Calculated properties

Within r²SCAN+rVV10, a single H adatom on bare InAs(110) is found to have a distance to the closest In atom at the transition state for the easiest surface hop of 1.81 Å, an adatom height at the transition state of the easiest hop, relative to the clean surface's outermost atom of 0.57 Å, a q_Bader at the saddle point of the easiest hop of -0.27 e and an unsigned Hirshfeld spin moment of the adatom in the transition state for the easiest hop of 0.08 Bohr magnetons.